Simulation summary

| formula | system | functional | remark | result |
|---|---|---|---|---|
| bare monoclinic-phase HfO$_{2}$ ($\bar{1}$11) substrate | C atom (in C6H18HfN3; bonded to 3 H and N; one of 6 alike) of the adsorbed product of the step Hf(NMe2)4 → Hf(NMe2)3* + NMe2*, coverage 0.76 per nm² | r²SCAN ΔSCF on r²SCAN+rVV10 geometries | not checked against measurements; the product may have lower forms | core-level C 1s binding-energy shift (relative to C bonded to 3 H and N in gaseous Hf(NMe2)4, a mean over 8 such atoms) 0.07 eV; initial-state part of the C 1s shift (relative to C bonded to 3 H and N in gaseous Hf(NMe2)4, a mean over 8 such atoms) 0.95 eV; final-state (screening) part of the C 1s shift (relative to C bonded to 3 H and N in gaseous Hf(NMe2)4, a mean over 8 such atoms) -0.88 eV |
| clean Cu(111) surface | C atom (bonded to 3 H and C) of intact adsorbed C2H5, coverage 1.14 per nm² | PBEsol ΔSCF on r²SCAN+rVV10 geometries | not checked against measurements | core-level C 1s binding-energy shift (relative to C bonded to 4 H in gaseous CH4, after adding the adsorbate-free surface's work function) -1.56 eV |